1. LuNbO4(010) on trigonal La2O3(01-11): r2SCAN+rVV10 ideal work of separation 1.23 J/m^2, shortest distance across the interface 1.99 Å, interface dipole potential 1.59 eV
2. ThSe(100) on Cu2CdSiTe4(001): r2SCAN+rVV10 shortest distance across the interface 2.71 Å, interface dipole potential -1.30 eV
3. amorphous B0.9Hf0.1O1.55 on GaN: r2SCAN meta-GGA (remark: a learned potential made the glass) density ρ of the insulating film 2.392 g/cc, high-frequency dielectric constant of the insulator 2.153
4. TlI(010) on a Cs2PtCl6(110) substrate: r2SCAN+rVV10 with HSE06 band edges valence-band edge of TlI above that of Cs2PtCl6 2.35 eV
5. ZnPdF6(0001) on AlF3(0001): r2SCAN+rVV10 ideal work of separation 1.97 J/m^2, shortest distance across the interface 1.84 Å, interface dipole potential -1.33 eV
6. Ti3Se4(10-10) on GaF3(10-14): r2SCAN+rVV10 (remark: this method failed a lab check: work of separation) ideal work of separation 1.36 J/m^2
7. Hf3La on amorphous HfSiO4: r2SCAN meta-GGA (remark: a learned potential made the glass) work function of the separated electrode 2.637 eV, unrelaxed work of separation 2.598 J/m^2
8. Pm-3m SrTiO3(100) on Fm-3m MgSe(100): r2SCAN+rVV10 ideal work of separation 1.23 J/m^2, shortest distance across the interface 2.22 Å, interface dipole potential -3.46 eV